Relaxed structures from a DFT study of In on Si's site next to interstitial Ni in Si (Fd-3m)

They can include metastable forms and reference structures, such as a clean host or a free molecule. Learned potentials proposed many of the starting structures, and made any amorphous part.

A periodic cell (InNiSi255, charge +1), relaxed in HSE06:
257
Lattice="-10.8781 10.8781 10.8781 10.8781 -10.8781 10.8781 10.8781 10.8781 -10.8781" pbc="T T T"
Si 9.518 9.53 -9.509
Si 10.873 8.161 -8.156
Si 8.155 10.884 -8.155
Si 9.516 6.805 -6.794
Si 6.796 9.523 -6.797
Si 10.873 5.44 -5.438
Si 8.155 8.164 -5.438
Si 13.586 8.152 -5.448
Si 5.438 10.882 -5.438
Si 8.157 13.593 -5.444
Si 9.514 4.081 -4.082
Si 6.794 6.803 -4.082
Si 12.232 6.801 -4.084
Si 9.516 9.529 -4.088
Si 6.798 12.239 -4.078
Si 4.083 14.958 -4.073
Si 5.433 2.726 -2.725
Si 8.156 5.443 -2.725
Si 13.601 5.444 -2.735
Si 5.435 8.16 -2.721
Si 10.879 8.176 -2.736
Si 2.766 10.884 -2.669
Si 8.158 10.879 -2.72
Si 5.444 13.598 -2.715
Si 2.717 16.316 -2.717
Si 20.394 1.36 -1.361
Si 6.8 4.079 -1.364
Si 12.244 4.086 -1.383
Si 4.078 6.8 -1.359
Si 9.517 6.823 -1.389
Si 14.953 6.795 -1.359
Si 6.797 9.519 -1.361
Si 9.518 12.236 -1.361
Si 4.077 17.675 -1.362
Si 1.374 9.537 -1.331
Si 4.11 12.247 -1.323
Si 1.368 14.966 -1.335
Si 13.634 2.731 -0.05
Si 10.889 5.476 -0.05
Si 21.752 0.002 -0.002
Si 2.719 2.719 -0.007
Si 8.164 2.712 -0.011
Si 0.004 5.424 0.019
Si 5.442 5.435 -0.002
Si 2.728 8.153 0.015
Si 8.16 8.158 -0.005
Si 0.013 10.877 0.039
Si 5.457 10.873 0.02
Si 2.726 13.598 0.017
Si 8.16 13.594 -0.002
Si 0 16.324 0.017
Si 5.435 16.311 -0.005
Si 2.712 19.033 -0.005
Si 6.75 1.335 1.284
Si 12.279 1.382 1.293
Si 9.54 4.121 1.293
Si 14.951 -1.354 1.356
Si 1.354 1.363 1.352
Si 17.675 1.358 1.358
Si -1.362 4.07 1.37
Si 4.085 4.073 1.357
Si 14.961 4.083 1.353
Si 1.364 6.793 1.368
Si 6.804 6.793 1.356
Si 12.241 6.803 1.353
Si -1.36 9.516 1.376
Si 4.088 9.514 1.371
Si 9.516 9.517 1.358
Si 1.371 12.243 1.384
Si 6.81 12.238 1.369
Si -1.355 14.969 1.384
Si 4.082 14.958 1.368
Si 1.359 17.68 1.368
Si 8.008 -0.15 2.57
Si 11.036 2.878 2.591
Si 16.307 -2.707 2.725
Si 2.709 -0.006 2.703
Si 13.593 0.031 2.701
Si 0.003 2.716 2.724
Si 5.441 2.683 2.701
Si 16.317 2.722 2.713
Si -2.719 5.436 2.723
Si 2.729 5.429 2.723
Si 8.188 5.435 2.701
Si 13.636 5.479 2.715
Si 5.45 8.149 2.725
Si 0.004 8.151 2.728
Si 10.88 8.159 2.713
Si -2.716 10.883 2.731
Si 2.728 10.872 2.731
Si 8.163 10.876 2.724
Si -0.001 13.597 2.734
Si 5.441 13.593 2.722
Si -2.726 16.327 2.731
Si 2.705 16.303 2.722
In 9.524 1.365 3.845
Si 12.193 -1.319 4.032
Si 6.839 4.035 4.032
Si 14.933 -4.057 4.08
Si 1.355 -1.357 4.076
Si 6.748 -1.41 4.066
Si -1.361 1.36 4.079
Si 4.06 1.353 4.065
Si 14.961 1.364 4.077
Si 1.363 4.077 4.082
Si 12.295 4.137 4.082
Si 17.675 4.076 4.078
Si -1.359 6.794 4.083
Si 4.101 6.775 4.08
Si 9.521 6.803 4.077
Si -4.072 9.526 4.086
Si 1.369 9.507 4.083
Si 6.802 9.516 4.081
Si 12.234 9.517 4.078
Si -1.359 12.239 4.088
Si 4.084 12.236 4.085
Si 1.354 14.952 4.089
Si 4.055 17.654 4.078
Si 10.872 -5.436 5.441
Si 16.3 -5.422 5.44
Si 8.134 -2.758 5.417
Si 13.562 -2.681 5.44
Si 0 0.005 5.435
Si 5.4 -0.024 5.417
Si 2.721 2.714 5.441
Si 13.608 2.726 5.436
Si 0.003 5.434 5.44
Si 5.476 5.404 5.44
Si 10.884 5.45 5.436
Si 2.736 8.142 5.44
Si -2.719 8.155 5.439
Si 8.162 8.159 5.44
Si 0.004 10.871 5.441
Si 5.444 10.875 5.44
Si 10.873 10.877 5.434
Si -2.727 13.602 5.441
Si 2.72 13.593 5.44
Si 5.432 16.306 5.43
Si 10.98 -0.102 5.659
Si 8.055 2.822 5.659
Ni 8.901 0.743 6.229
Si 9.518 -6.799 6.8
Si 14.948 -6.789 6.796
Si 6.788 -4.099 6.799
Si 12.217 -4.059 6.799
Si 9.495 -1.464 6.833
Si 4.059 -1.37 6.799
Si 14.953 -1.349 6.8
Si 6.693 1.337 6.833
Si 1.359 1.36 6.8
Si -1.359 4.067 6.788
Si 4.099 4.059 6.799
Si -4.08 6.792 6.793
Si 1.369 6.79 6.796
Si 6.809 6.795 6.8
Si 12.238 6.803 6.806
Si -1.358 9.513 6.795
Si 4.083 9.514 6.797
Si 9.519 9.519 6.8
Si -4.086 12.241 6.796
Si 1.361 12.234 6.796
Si 6.809 12.236 6.79
Si 4.081 14.952 6.794
Si 12.298 1.382 6.87
Si 9.54 4.14 6.87
Si 5.427 -2.731 8.146
Si -2.721 5.421 8.139
Si -5.448 8.15 8.143
Si -2.724 10.875 8.148
Si 0.001 13.599 8.148
Si 5.456 13.599 8.142
Si 10.876 -8.159 8.158
Si 8.16 -5.443 8.162
Si 13.589 -5.427 8.157
Si 10.889 -2.737 8.239
Si 2.715 0.002 8.162
Si -0.001 2.718 8.158
Si 5.421 2.731 8.239
Si 10.883 2.725 8.196
Si 2.731 5.431 8.157
Si 8.164 5.486 8.209
Si 0.005 8.153 8.153
Si 5.439 8.155 8.157
Si 10.878 8.165 8.164
Si 2.722 10.876 8.153
Si 8.159 10.878 8.158
Si 8.158 0 8.265
Si 6.801 -6.801 9.519
Si 12.234 -6.795 9.516
Si 1.357 -1.357 9.519
Si 6.769 -1.39 9.536
Si -4.076 4.078 9.518
Si 1.363 4.076 9.516
Si 6.817 4.095 9.547
Si -1.358 6.771 9.484
Si 4.08 6.798 9.519
Si -4.09 9.509 9.494
Si 1.359 9.52 9.514
Si 6.799 9.518 9.517
Si -6.827 12.241 9.485
Si -1.362 12.237 9.501
Si 4.103 12.237 9.489
Si 9.509 -4.101 9.552
Si 4.057 1.351 9.552
Si 9.534 1.376 9.576
Si 9.527 6.83 9.555
Si -2.732 8.116 10.821
Si -5.482 10.866 10.821
Si 8.159 -8.161 10.88
Si 5.444 -5.437 10.876
Si 2.721 -2.714 10.876
Si 8.16 -2.725 10.897
Si -0.003 0.001 10.88
Si 5.434 0.002 10.897
Si 2.704 2.724 10.897
Si 8.157 2.733 10.917
Si -0.001 5.439 10.871
Si 5.433 5.448 10.893
Si 2.715 8.162 10.876
Si 8.152 8.177 10.898
Si -0.008 10.884 10.867
Si 5.438 10.88 10.873
Si 6.795 -4.081 12.247
Si 4.077 -1.363 12.247
Si 1.35 1.358 12.248
Si -1.357 4.075 12.23
Si 4.073 4.084 12.246
Si -4.085 6.792 12.226
Si 1.353 6.805 12.235
Si 6.794 6.808 12.249
Si -6.806 9.513 12.226
Si -1.385 9.47 12.162
Si 6.796 1.36 12.255
Si 5.453 -2.705 13.604
Si 2.716 0.001 13.601
Si -0.004 2.723 13.602
Si 5.43 2.724 13.606
Si -2.726 5.429 13.581
Si 2.708 5.449 13.601
Si -5.478 8.121 13.589
Si -0.037 8.161 13.579
Si -1.368 6.781 14.944
Si 4.102 -4.056 14.961
Si -1.36 1.36 14.957
Si 4.073 1.361 14.961
Si -4.077 4.075 14.954
Si 1.357 4.084 14.96
Si 6.787 4.089 14.961
Si 5.439 -5.441 16.315
Si 2.717 -2.719 16.315
Si 5.435 0.001 16.318
Si -2.715 2.72 16.313
Si 2.714 2.723 16.318
Si 4.072 -1.36 17.671
Si 1.347 1.362 17.667
Si 2.701 0 19.017
Si 1.358 -1.355 20.396

A periodic cell (InNiSi255, net moment 1 μB), relaxed in HSE06:
257
Lattice="-10.8781 10.8781 10.8781 10.8781 -10.8781 10.8781 10.8781 10.8781 -10.8781" pbc="T T T"
Si 9.517 9.529 -9.51
Si 10.874 8.159 -8.159
Si 8.156 10.883 -8.155
Si 9.516 6.803 -6.795
Si 6.796 9.522 -6.797
Si 12.234 9.519 -6.803
Si 5.438 5.439 -5.439
Si 10.874 5.44 -5.438
Si 8.156 8.162 -5.438
Si 13.589 8.154 -5.446
Si 5.437 10.88 -5.438
Si 8.157 13.593 -5.443
Si 9.516 4.08 -4.08
Si 6.797 6.799 -4.08
Si 12.234 6.801 -4.083
Si 4.077 9.52 -4.079
Si 9.517 9.53 -4.088
Si 6.797 12.239 -4.078
Si 4.08 14.957 -4.077
Si 5.437 2.722 -2.721
Si 8.157 5.442 -2.722
Si 13.598 5.441 -2.73
Si 5.437 8.158 -2.721
Si 10.879 8.177 -2.735
Si 2.76 10.884 -2.682
Si 8.157 10.879 -2.72
Si 5.442 13.599 -2.716
Si 6.802 4.078 -1.359
Si 12.242 4.084 -1.373
Si 4.08 6.798 -1.358
Si 9.518 6.825 -1.387
Si 14.953 6.795 -1.36
Si 6.798 9.519 -1.36
Si 1.357 14.955 -1.354
Si 4.076 17.674 -1.362
Si 1.375 9.53 -1.338
Si 4.106 12.242 -1.331
Si 10.872 0.005 -0.002
Si 2.718 2.719 -0.005
Si 8.163 2.714 -0.002
Si 13.634 2.724 -0.044
Si 0.002 5.422 0.018
Si 5.441 5.436 0
Si 10.882 5.476 -0.044
Si 2.727 8.155 0.011
Si 8.158 8.159 -0.004
Si 0.012 10.878 0.027
Si 5.455 10.876 0.017
Si 2.721 13.598 0.006
Si 0 16.32 0.006
Si 5.436 16.314 -0.002
Si 2.715 19.034 -0.002
Si 6.756 1.337 1.302
Si 12.281 1.379 1.305
Si 9.537 4.123 1.305
Si 14.953 -1.355 1.359
Si 1.357 1.361 1.355
Si 17.675 1.359 1.358
Si -1.361 4.069 1.371
Si 4.082 4.074 1.358
Si 14.961 4.083 1.354
Si 1.362 6.794 1.366
Si 6.803 6.795 1.359
Si 12.241 6.804 1.354
Si -1.36 9.518 1.369
Si 4.086 9.516 1.368
Si 9.517 9.517 1.358
Si 1.369 12.242 1.376
Si 6.808 12.238 1.368
Si -1.356 14.968 1.376
Si 4.078 14.957 1.362
Si 1.358 17.677 1.362
Si 8.035 -0.123 2.588
Si 11.034 2.876 2.586
Si 16.311 -2.713 2.723
Si 2.712 -0.004 2.709
Si 13.592 0.015 2.71
Si 0.003 2.715 2.725
Si 5.438 2.696 2.706
Si 16.316 2.72 2.716
Si -2.719 5.436 2.723
Si 2.724 5.435 2.722
Si 8.173 5.434 2.71
Si 13.637 5.479 2.718
Si 0.001 8.154 2.724
Si 5.445 8.153 2.723
Si 10.878 8.158 2.716
Si -2.715 10.884 2.726
Si 2.726 10.875 2.728
Si 8.163 10.876 2.724
Si 0 13.598 2.728
Si 5.439 13.595 2.72
Si -2.723 16.324 2.728
Si 2.707 16.305 2.72
In 9.547 1.388 3.895
Si 14.957 -4.079 4.082
Si 6.765 -1.393 4.072
Si 12.233 -1.367 4.055
Si -1.36 1.36 4.079
Si 4.066 1.356 4.07
Si 14.957 1.361 4.078
Si 1.363 4.079 4.082
Si 6.791 4.075 4.055
Si 12.292 4.134 4.078
Si 17.674 4.077 4.079
Si -1.36 6.796 4.082
Si 4.079 6.799 4.082
Si 9.519 6.8 4.078
Si -4.07 9.528 4.084
Si 1.359 9.518 4.081
Si 6.801 9.517 4.081
Si 12.235 9.517 4.079
Si -1.358 12.24 4.084
Si 4.083 12.237 4.083
Si -4.081 14.957 4.081
Si 1.355 14.953 4.086
Si 6.799 14.955 4.075
Si 4.06 17.658 4.077
Si 10.876 -5.436 5.442
Si 8.148 -2.743 5.427
Si 13.594 -2.716 5.433
Si 0 0.004 5.434
Si 5.415 -0.009 5.427
Si 2.722 2.718 5.442
Si 13.601 2.722 5.438
Si -5.439 5.438 5.438
Si 0.001 5.437 5.44
Si 5.442 5.436 5.433
Si 10.879 5.444 5.438
Si -2.718 8.157 5.44
Si 2.719 8.158 5.439
Si 8.16 8.157 5.441
Si -5.441 10.88 5.44
Si 0 10.877 5.441
Si 5.442 10.876 5.44
Si 10.873 10.877 5.435
Si -2.722 13.598 5.441
Si 2.72 13.595 5.44
Si 5.434 16.309 5.433
Si 10.988 -0.104 5.579
Si 8.054 2.83 5.578
Ni 8.91 0.752 6.252
Si 9.518 -6.799 6.799
Si 14.955 -6.796 6.798
Si 6.794 -4.093 6.795
Si 12.232 -4.07 6.802
Si 9.53 -1.458 6.836
Si 4.065 -1.364 6.795
Si 1.359 1.36 6.799
Si 6.7 1.372 6.836
Si 12.287 1.358 6.847
Si -1.359 4.069 6.789
Si 4.088 4.074 6.802
Si 9.515 4.129 6.847
Si -4.08 6.794 6.795
Si 1.362 6.798 6.798
Si 6.8 6.798 6.8
Si 12.237 6.8 6.801
Si -1.359 9.516 6.798
Si 4.079 9.518 6.798
Si 9.519 9.517 6.8
Si -4.082 12.239 6.798
Si 1.36 12.236 6.798
Si 6.809 12.237 6.79
Si 4.081 14.954 6.795
Si 5.426 -2.732 8.144
Si -2.72 5.423 8.141
Si -5.446 8.153 8.149
Si 5.456 13.599 8.143
Si 10.876 -8.159 8.158
Si 8.161 -5.441 8.161
Si 13.595 -5.435 8.158
Si 10.893 -2.745 8.225
Si 2.717 0.003 8.161
Si -0.001 2.718 8.158
Si 5.413 2.735 8.225
Si 10.872 2.714 8.166
Si 2.723 5.437 8.158
Si 13.594 5.436 8.159
Si 8.164 5.48 8.196
Si 0.002 8.157 8.157
Si 5.438 8.158 8.157
Si 10.879 8.162 8.162
Si -2.723 10.875 8.154
Si 2.721 10.878 8.156
Si 8.159 10.878 8.158
Si 0 13.598 8.154
Si 8.151 -0.007 8.252
Si 9.517 -9.518 9.518
Si 6.803 -6.8 9.518
Si 12.236 -6.798 9.518
Si 9.517 -4.103 9.548
Si 1.358 -1.355 9.518
Si 6.768 -1.39 9.532
Si -1.361 1.359 9.517
Si 4.055 1.359 9.548
Si -4.077 4.079 9.518
Si 1.36 4.078 9.518
Si 6.81 4.095 9.54
Si -1.359 6.774 9.49
Si 4.078 6.8 9.52
Si 9.522 6.826 9.547
Si -9.52 9.521 9.518
Si -4.088 9.511 9.504
Si 1.357 9.523 9.519
Si 6.799 9.518 9.518
Si -6.824 12.239 9.49
Si -1.361 12.237 9.51
Si 4.104 12.238 9.491
Si 9.529 1.371 9.565
Si -2.725 8.121 10.833
Si -5.477 10.873 10.833
Si 10.875 -10.877 10.877
Si 8.159 -8.16 10.88
Si 5.444 -5.437 10.876
Si 2.721 -2.714 10.876
Si 8.161 -2.725 10.889
Si -0.003 0.001 10.88
Si 5.433 0.003 10.889
Si -2.719 2.718 10.877
Si 2.702 2.722 10.896
Si 8.158 2.733 10.905
Si -0.001 5.438 10.873
Si 5.435 5.447 10.889
Si 2.716 8.162 10.878
Si 8.155 8.175 10.895
Si 5.439 10.879 10.874
Si 6.798 -4.08 12.245
Si 4.078 -1.36 12.244
Si 1.349 1.36 12.249
Si 6.797 1.361 12.247
Si -1.359 4.077 12.233
Si 4.074 4.082 12.244
Si -4.084 6.796 12.232
Si 1.354 6.802 12.237
Si 6.796 6.807 12.246
Si -6.802 9.514 12.232
Si -1.383 9.477 12.18
Si 5.455 -2.703 13.602
Si 2.716 0.001 13.601
Si -0.005 2.723 13.603
Si 5.434 2.721 13.602
Si -2.724 5.433 13.587
Si 2.715 5.445 13.6
Si -5.467 8.132 13.599
Si -0.024 8.159 13.584
Si -1.365 6.786 14.949
Si 4.104 -4.054 14.959
Si -1.36 1.36 14.957
Si 4.076 1.36 14.96
Si 1.358 4.083 14.96
Si 2.718 -2.719 16.316
Si -2.716 2.721 16.312
Si 2.717 2.722 16.318
Si 4.074 -1.359 17.673
Si 1.348 1.361 17.667
Si 2.703 0 19.02

A periodic cell (InNiSi255, charge -1), relaxed in HSE06:
257
Lattice="-10.8781 10.8781 10.8781 10.8781 -10.8781 10.8781 10.8781 10.8781 -10.8781" pbc="T T T"
Si 9.465 9.519 -9.466
Si 10.873 8.156 -8.153
Si 8.125 10.889 -8.126
Si 9.516 6.795 -6.795
Si 6.78 9.517 -6.781
Si 10.877 5.435 -5.435
Si 8.155 8.157 -5.436
Si 5.426 10.878 -5.427
Si 9.516 4.079 -4.077
Si 6.798 6.797 -4.078
Si 12.239 6.799 -4.081
Si 4.072 9.516 -4.073
Si 9.52 9.518 -4.082
Si 6.796 12.237 -4.077
Si 4.081 14.957 -4.082
Si 5.483 2.749 -2.712
Si 10.876 2.719 -2.719
Si 2.726 5.42 -2.727
Si 13.598 5.438 -2.721
Si 8.178 5.46 -2.716
Si 5.436 8.155 -2.718
Si 10.887 8.166 -2.721
Si 2.716 10.877 -2.717
Si 8.159 10.877 -2.721
Si 5.438 13.598 -2.72
Si 2.721 16.315 -2.722
Si 9.516 1.359 -1.36
Si 1.36 4.089 -1.361
Si 6.826 4.108 -1.361
Si 12.237 4.078 -1.361
Si 17.67 4.081 -1.355
Si 4.076 6.791 -1.363
Si 9.532 6.813 -1.359
Si 1.361 9.516 -1.361
Si 6.798 9.517 -1.362
Si 4.074 12.239 -1.363
Si 1.359 14.958 -1.36
Si 4.204 1.456 -1.263
Si 1.263 20.271 -1.264
Ni 0.915 1.804 -0.916
Si 5.483 0.008 0.03
Si 10.876 0.001 0
Si 8.16 2.722 0.002
Si 13.597 2.713 -0.006
Si 19.034 2.716 -0.003
Si 2.795 2.763 0.044
Si 0.002 5.44 -0.003
Si 5.441 5.444 0.005
Si 10.88 5.44 -0.001
Si 16.312 5.439 0
Si 2.719 8.154 -0.002
Si 8.161 8.162 0.001
Si 0.005 10.878 -0.006
Si 5.43 10.877 -0.009
Si 2.718 13.599 0
Si 8.156 13.596 -0.003
Si -0.003 16.314 0.002
Si 5.437 16.317 -0.004
Si 2.711 18.991 0.03
Si -0.044 21.679 0.043
Si 6.783 12.238 1.345
Si 9.516 -1.358 1.36
Si 1.36 1.358 1.369
Si 6.826 1.358 1.388
Si 12.237 1.358 1.359
Si 17.67 1.364 1.361
Si -1.354 4.072 1.353
Si 4.077 4.132 1.412
Si 9.521 4.079 1.36
Si 14.954 4.07 1.351
Si 1.354 6.804 1.362
Si 6.802 6.803 1.361
Si 12.237 6.797 1.358
Si -1.352 9.521 1.351
Si 4.078 9.516 1.357
Si 9.517 9.521 1.361
Si 1.36 12.237 1.359
Si -1.361 14.954 1.36
Si 4.076 14.959 1.36
Si 1.36 17.649 1.388
Si 10.877 -2.716 2.716
Si 16.314 -2.721 2.722
Si 2.726 -0.007 2.7
Si 8.178 0.003 2.741
Si 13.598 -0.002 2.718
Si 0.002 2.716 2.721
Si 5.441 2.724 2.725
Si 10.88 2.718 2.721
Si 16.312 2.72 2.72
Si -2.715 5.433 2.714
Si 8.161 5.44 2.72
Si 13.596 5.423 2.704
Si -0.001 8.162 2.72
Si 5.439 8.161 2.722
Si 10.881 8.16 2.72
Si -2.705 10.878 2.704
Si 2.72 10.877 2.718
Si 8.136 10.882 2.7
Si 0 13.595 2.721
Si 5.434 13.598 2.716
Si -2.721 16.314 2.72
Si 2.715 16.297 2.741
Si 2.708 5.472 2.752
Si 4.077 -4.079 4.078
Si 9.516 -4.075 4.076
Si 14.955 -4.081 4.08
Si 1.362 -1.357 4.071
Si 6.798 -1.359 4.078
Si 12.239 -1.361 4.079
Si -1.362 1.365 4.085
Si 4.076 1.356 4.071
Si 9.532 1.36 4.094
Si 14.954 1.359 4.081
Si -4.078 4.077 4.077
Si 1.354 4.081 4.085
Si 6.802 4.08 4.083
Si 12.237 4.077 4.078
Si -1.359 6.797 4.077
Si 4.079 6.817 4.097
Si 9.52 6.799 4.08
Si 14.954 6.776 4.056
Si -4.057 9.521 4.057
Si 1.359 9.52 4.081
Si 6.799 9.519 4.08
Si -1.359 12.238 4.078
Si 4.08 12.236 4.079
Si 9.489 12.236 4.051
Si 1.359 14.943 4.094
Si -4.08 14.954 4.08
Si 6.794 14.959 4.075
Si 5.435 -5.437 5.438
Si 10.873 -5.434 5.436
Si 2.717 -2.718 5.436
Si 8.155 -2.717 5.438
Si 13.595 -2.723 5.441
Si 0.001 -0.001 5.435
Si 5.436 0.002 5.436
Si 10.887 -0.002 5.447
Si -2.721 2.72 5.443
Si 2.719 2.717 5.435
Si 8.161 2.72 5.443
Si 13.597 2.719 5.439
Si -5.436 5.437 5.435
Si -0.001 5.44 5.443
Si 5.439 5.441 5.442
Si 10.881 5.439 5.44
Si 13.614 8.134 5.414
Si -2.719 8.154 5.435
Si 8.162 8.16 5.441
Si -5.415 10.86 5.415
Si -0.001 10.878 5.439
Si 5.441 10.88 5.441
Si 10.848 10.886 5.394
Si -2.721 13.594 5.44
Si 2.72 13.588 5.447
Si -5.442 16.312 5.441
Si 2.718 8.17 5.451
Si -6.725 9.443 6.724
Si 9.465 -6.746 6.8
Si 6.78 -4.062 6.798
Si 12.24 -4.088 6.801
Si 4.072 -1.354 6.796
Si 9.52 -1.362 6.799
Si 1.361 1.358 6.796
Si 6.798 1.358 6.798
Si 12.24 1.361 6.803
Si -1.352 4.07 6.802
Si 4.078 4.077 6.797
Si 9.517 4.08 6.801
Si -4.057 6.776 6.802
Si 1.359 6.8 6.801
Si 6.799 6.799 6.8
Si 12.243 6.798 6.796
Si -1.36 9.515 6.796
Si 4.081 9.524 6.805
Si 9.534 9.513 6.794
Si -4.08 12.232 6.796
Si 1.358 12.234 6.803
Si 6.806 12.234 6.801
Si -6.795 14.94 6.794
Si 4.081 14.955 6.799
Si -5.415 8.134 8.141
Si 8.125 -5.406 8.169
Si 5.426 -2.708 8.159
Si 10.879 -2.724 8.158
Si 2.716 0.002 8.158
Si 8.159 -0.002 8.157
Si 0.005 2.713 8.159
Si 5.43 2.71 8.157
Si 10.878 2.72 8.16
Si -2.705 5.423 8.159
Si 2.72 5.438 8.157
Si 8.136 5.419 8.162
Si 10.847 8.113 8.166
Si -0.001 8.159 8.159
Si 5.441 8.16 8.161
In -8.183 10.901 8.182
Si -2.718 10.876 8.156
Si 2.719 10.88 8.161
Si 8.177 10.871 8.151
Si 5.442 13.595 8.158
Si 4.076 -4.078 9.518
Si 9.516 -4.074 9.523
Si 1.362 -1.356 9.519
Si 6.796 -1.358 9.518
Si -1.36 1.358 9.518
Si 4.074 1.356 9.52
Si 9.518 1.359 9.517
Si -4.079 4.078 9.518
Si 1.36 4.078 9.518
Si 6.783 4.065 9.519
Si -6.797 6.798 9.513
Si -1.359 6.797 9.518
Si 4.08 6.799 9.516
Si 9.489 6.77 9.517
Si -4.08 9.515 9.513
Si 1.358 9.522 9.515
Si 6.806 9.521 9.515
Si 4.081 12.236 9.517
Si 9.508 12.236 9.517
Si 2.719 -2.72 10.878
Si 8.157 -2.716 10.879
Si 0 0.001 10.879
Si 5.438 0 10.878
Si 2.718 2.719 10.879
Si 8.156 2.717 10.877
Si 0 5.44 10.876
Si 5.434 5.435 10.879
Si -2.721 8.16 10.875
Si 2.72 8.166 10.869
Si 8.153 8.156 10.883
Si 5.442 10.877 10.876
Si 6.8 -4.082 12.236
Si 4.081 -1.363 12.237
Si 1.359 1.359 12.239
Si 6.799 1.359 12.237
Si -1.361 4.079 12.234
Si 4.076 4.079 12.239
Si -4.081 6.799 12.235
Si 1.359 6.813 12.224
Si 6.794 6.795 12.239
Si -6.795 9.514 12.221
Si 4.081 9.518 12.236
Si 5.442 -2.724 13.596
Si 2.721 -0.003 13.595
Si -0.003 2.722 13.595
Si 5.437 2.716 13.598
Si -2.721 5.44 13.594
Si 2.715 5.46 13.578
Si -5.442 8.16 13.593
Si 1.36 4.107 14.929
Si 1.364 -1.363 14.957
Si 4.081 1.354 14.957
Si -2.726 2.724 16.314
Si 2.711 2.749 16.272
Si 1.263 1.456 17.552
Si -0.044 2.763 18.96
